DFT results

We ran Boltzmann equation in r²SCAN on CuHgInTe3 [C222_1] and found that its proportion of κL due to wave-like phonon tunnelling at 300 K (Boltzmann equation, r2SCAN) is 5.71 % and its mean relative phonon linewidth at 300 K (r2SCAN) is 3.2 %.